{"formula": "ZnSnO3", "sg": "Pnma", "xc": "r2SCAN", "average Zn Bader charge [e]": 1.34, "average Sn Bader charge [e]": 2.59, "average O Bader charge [e]": -1.31}